First-principles data

monoclinic AgNaF2 (space group No. 12); SevenNet-l3i5 (machine-learned potential) (remark: without LO-TO splitting); top zone-centre optical mode 420 1/cm
tetragonal Co8Mo (space group No. 139); EAM (force field) (remark: doubtful: it relaxed to a cell whose proportions differ from the given one's by over 8%; without LO-TO splitting); top zone-centre optical mode 274 1/cm
monoclinic InAgKCl6 (space group No. 5); PBEsol (remark: without LO-TO splitting); top zone-centre optical mode 283 1/cm
Pb5CdS6 (space group C2/m); PBEsol (remark: without LO-TO splitting); top zone-centre optical mode 243 1/cm